DFT results

crystal & space group & case & functional & remark & magnesium-25 quadrupole coupling constant eQV_zz/h [MHz] & net spin within the atom's Voronoi cell [electrons] \\
\hline
rock salt magnesium oxide & - & nitrogen-on-oxygen substitution, charge +2, spin 1/2, about C2v symmetry, nucleus: Mg with 5 O at 1.93 to 2.16 Å and 1 N at 1.98 Å, 1.98 Å from the atom with the most spin, mean of 2 alike & PBEsol on HSE06 geometries & this charge is never the stable one & 10.6 & -0.003 \\
quartz (silica) & P3$_2$21, no. 154 & magnesium-on-silicon substitution paired with a carbon-on-oxygen substitution, charge -1, spin 1/2, about C1 symmetry, nucleus: Mg with 3 O at 1.85 to 2.41 Å and 1 C at 2.06 Å, part of the defect, 2.06 Å from the atom with the most spin & r2SCAN on HSE06 geometries & - & 24.8 & 0.001 \\